Simulation summary

Within HSE06, a Si dangling bond (backed by three Si, a model of the Pb1 centre) with added NH2 near the interface of Si(001)/SiO2 system (0.7 Å into the Si from interface 2) (remark: one site in one model; the site was built around H, so may be tight; a lower structure may be missing; not checked against measurements) is found to have a passivation reaction energy (negative if exothermic) exchanging atoms with N2 molecules and H2 molecules (Fermi level at mid-gap of Si) of -2.21 eV and a reaction energy ΔE of defect + NH3 → passivated defect + 1/2 H2 (Fermi level at Si midgap, negative when exothermic) of -1.09 eV. an O vacancy with added NH near the interface of amorphous SiO2 on amorphous InGaZnO4 (1.3 Å into the amorphous InGaZnO4 from interface 1) was studied in HISS (remark: one site in one model; a lower structure may be missing; not checked against measurements), where its reaction energy of passivation referenced to N2 and H2 molecules (exothermic < 0), Fermi level at amorphous InGaZnO4 mid-gap equals 1.34 eV and its ΔE for passivation by NH3 with H2 released, negative if exothermic, E_F at mid-gap of a-InGaZnO4 equals 2.56 eV.